MnPt4Ga2(110) (Ibam) was studied in r2SCAN, where its adsorption energy of intact H2O (r²SCAN) equals -0.52 eV. LiCuO2 (R-3m) was studied in r2SCAN+U+rVV10, where its calculated minimum direct band gap equals 1.47 eV.